Calculated properties

With hybrid DFT (HSE06), we obtain for In3AgAs2S2 in No. 115 (4.5 GPa) a lowest ω_opt(Γ) (< 0 if imaginary) of 31.81 1/cm.
With DFT-PBEsol, we obtain for Rh2Ge in P-62m a lowest ω_opt(Γ) (< 0 if imaginary) of -32.35 1/cm.
Calculations on InCd2AgO4 in No. 121 (using the AgZn2InO4 cell parameters) with DFT (r2SCAN) yield a lowest ω_opt(Γ) (< 0 if imaginary) of -91.41 1/cm.
With DFT-PBEsol, we obtain for AlAg2Sr2 in No. 71 a lowest ω_opt(Γ) (< 0 if imaginary) of 82.22 1/cm, an electron-phonon coupling parameter of 0.340 and a mean free path of electrons at 300 K of 7.069 nm.
With MACE-MPA-0 (machine-learned potential), we obtain for AuAgPt2Zr8 in No. 139 ((100)-plane biaxial strain: -2.4%) a lowest ω_opt(Γ) (< 0 if imaginary) of 28.53 1/cm.
With CHGNet 0.3.0 (machine-learned potential), we obtain for B2 FeSi (+2% (110) biaxial strain, out-of-plane dimension fixed) a lowest ω_opt(Γ) (< 0 if imaginary) of -123.6 1/cm.
Calculations on CuLaSe2 in No. 51 with DFT (r2SCAN) yield a lowest ω_opt(Γ) (< 0 if imaginary) of 27.90 1/cm.
With hybrid DFT (HSE06), we obtain for ZnNiRhSc in No. 216 a lowest ω_opt(Γ) (< 0 if imaginary) of 164.7 1/cm.